gaseous InMeF(dmp)⁻ (doublet, rearranged, anion of: (3-dimethylaminopropyl)fluoro(methyl)indium) was studied in ωB97X-D3(BJ) (remark: the ion is at best metastable), where its smallest In–C separation equals 2.213 angstrom, its d(In–F) equals 2.083 angstrom and its d(In–N) equals 3.058 angstrom.
Within ωB97X-D3(BJ), gaseous In(MeCp) (name: (methylcyclopentadienyl)indium) is found to have a distance from the In centre to the nearest ligand C atom of 2.581 angstrom and a center-to-ligand d_max(In–C) of 2.596 angstrom.
Within ωB97X-D3(BJ), gaseous In(MeCp)Me2 (name: dimethyl(methylcyclopentadienyl)indium) is found to have a distance from the In centre to the nearest ligand C atom of 2.130 angstrom, a center-to-ligand d_max(In–C) of 3.232 angstrom, a C–In–C valence angle of 132 deg, a smallest C-In-MeCp angle of 94 degrees and a largest C-In-MeCp angle of 134 degrees.
gaseous In(MeCp)Me2⁺ (doublet, cation of: dimethyl(methylcyclopentadienyl)indium) was studied in ωB97X-D3(BJ), where its distance from the In centre to the nearest ligand C atom equals 2.100 angstrom, its center-to-ligand d_max(In–C) equals 3.124 angstrom, its C–In–C valence angle equals 154 deg, its smallest C-In-MeCp angle equals 95 degrees and its largest C-In-MeCp angle equals 111 degrees.
Within ωB97X-D3(BJ), gaseous InMe2(CH2tBu)⁺ (doublet, cation of: dimethyl(neopentyl)indium) is found to have a distance from the In centre to the nearest ligand C atom of 2.097 angstrom, a center-to-ligand d_max(In–C) of 2.512 angstrom, a minimum bond angle θ(C–In–C) of 98 deg and a largest carbon–indium–carbon bond angle of 159 deg.
Within ωB97X-D3(BJ), gaseous In(MeCp)Me⁻ (singlet, rearranged, anion of: methyl(methylcyclopentadienyl)indium) is found to have a smallest In–C separation of 2.311 angstrom.
gaseous In(C5Me5)Me2⁺ (doublet, cation of: dimethyl(pentamethylcyclopentadienyl)indium) was studied in ωB97X-D3(BJ), where its distance from the In centre to the nearest ligand C atom equals 2.107 angstrom, its center-to-ligand d_max(In–C) equals 2.968 angstrom, its C–In–C valence angle equals 146 deg, its smallest C-In-C5Me5 angle equals 98 degrees and its largest C-In-C5Me5 angle equals 116 degrees.
Within ωB97X-D3(BJ), gaseous InCpMe2 (name: (cyclopentadienyl)dimethylindium) is found to have a distance from the In centre to the nearest ligand C atom of 2.125 angstrom, a center-to-ligand d_max(In–C) of 3.266 angstrom, a C–In–C valence angle of 132 deg, a minimum C–In–Cp angle of 96 deg and a maximum C–In–Cp_cent angle of 132 deg.
Within PBE0-D3(BJ), gaseous [InMe2(vinyl)]2 is found to have a min. d(In-C) (central atom–ligand) of 2.160 angstrom, a maximum In-C distance between the central atom and its ligands of 2.711 angstrom, an IAO atomic charge at the In center of 0.91 e, a Bader partial charge on the In centre of 1.27 e and an intramolecular distance between the two central atoms of 3.553 angstrom.
gaseous InMe2(dmae)⁻ (doublet, rearranged, anion of: (2-dimethylaminoethoxo)dimethylindium) was studied in ωB97X-D3(BJ) (remark: the ion is at best metastable), where its smallest In–C separation equals 2.209 angstrom, its d(In–O) equals 2.111 angstrom and its d(In–N) equals 4.631 angstrom.
gaseous [InEt3]2 was studied in PBE0-D3(BJ), where its min. d(In-C) (central atom–ligand) equals 2.179 angstrom, its maximum In-C distance between the central atom and its ligands equals 2.240 angstrom, its IAO atomic charge at the In center equals 0.85 e, its Bader partial charge on the In centre equals 1.19 e and its intramolecular distance between the two central atoms equals 3.087 angstrom.
gaseous InMe2Ph (name: dimethyl(phenyl)indium) was studied in ωB97X-D3(BJ), where its distance from the In centre to the nearest ligand C atom equals 2.141 angstrom, its center-to-ligand d_max(In–C) equals 2.148 angstrom, its minimum bond angle θ(C–In–C) equals 117 deg and its largest carbon–indium–carbon bond angle equals 125 deg.
Within ωB97X-D3(BJ), gaseous InMe3(CO) (name: carbonyltrimethylindium) is found to have a distance from the In centre to the nearest ligand C atom of 2.158 angstrom, a center-to-ligand d_max(In–C) of 2.766 angstrom, a minimum bond angle θ(C–In–C) of 92 deg and a largest carbon–indium–carbon bond angle of 120 deg.
gaseous In(allyl)⁺ (doublet, cation of: (allyl)indium) was studied in ωB97X-D3(BJ), where its distance from the In centre to the nearest ligand C atom equals 2.884 angstrom and its center-to-ligand d_max(In–C) equals 2.952 angstrom.
Within ωB97X-D3(BJ), gaseous InMe2(OMe)⁻ (doublet, anion of: methoxodimethylindium) is found to have a distance from the In centre to the nearest ligand C atom of 2.211 angstrom, a center-to-ligand d_max(In–C) of 2.223 angstrom, a d(In–O) of 2.104 angstrom, a C–In–C valence angle of 113 deg, a smallest ∠(C–In–O) of 102 deg and a largest ∠C–In–O of 104 deg.
Within ωB97X-D3(BJ), gaseous InMe(dmp)⁻ (singlet, anion of: (3-dimethylaminopropyl)(methyl)indium) is found to have a distance from the In centre to the nearest ligand C atom of 2.310 angstrom, a center-to-ligand d_max(In–C) of 2.330 angstrom, a d(In–N) of 2.773 angstrom, a C–In–C valence angle of 93 deg, a smallest ∠(C–In–N) of 73 deg and a largest ∠C–In–N of 86 deg.
Within ωB97X-D3(BJ), gaseous In(allyl)2⁻ (singlet, anion of: bis(allyl)indium) is found to have a distance from the In centre to the nearest ligand C atom of 2.377 angstrom, a center-to-ligand d_max(In–C) of 3.578 angstrom and an allyl-In-allyl angle of 96 degrees.
gaseous InMe2(nPr)⁻ (doublet, anion of: dimethyl(propyl)indium) was studied in ωB97X-D3(BJ), where its distance from the In centre to the nearest ligand C atom equals 2.231 angstrom, its center-to-ligand d_max(In–C) equals 2.238 angstrom, its minimum bond angle θ(C–In–C) equals 107 deg and its largest carbon–indium–carbon bond angle equals 111 deg.
Within ωB97X-D3(BJ), gaseous In(allyl)2 (name: bis(allyl)indium) is found to have a distance from the In centre to the nearest ligand C atom of 2.232 angstrom, a center-to-ligand d_max(In–C) of 3.644 angstrom and an allyl-In-allyl angle of 94 degrees.
gaseous In(MeCp)Me2⁻ (doublet, rearranged, anion of: dimethyl(methylcyclopentadienyl)indium) was studied in ωB97X-D3(BJ), where its smallest In–C separation equals 2.196 angstrom.
Within PBE0-D3(BJ), gaseous InMe2(CH2SiMe3) is found to have a min. d(In-C) (central atom–ligand) of 2.163 angstrom, a maximum In-C distance between the central atom and its ligands of 2.168 angstrom, an IAO atomic charge at the In center of 0.98 e and a Bader partial charge on the In centre of 1.24 e.
gaseous InMe2(tBu)⁻ (doublet, anion of: (tert-butyl)dimethylindium) was studied in ωB97X-D3(BJ), where its distance from the In centre to the nearest ligand C atom equals 2.229 angstrom, its center-to-ligand d_max(In–C) equals 2.252 angstrom, its minimum bond angle θ(C–In–C) equals 106 deg and its largest carbon–indium–carbon bond angle equals 109 deg.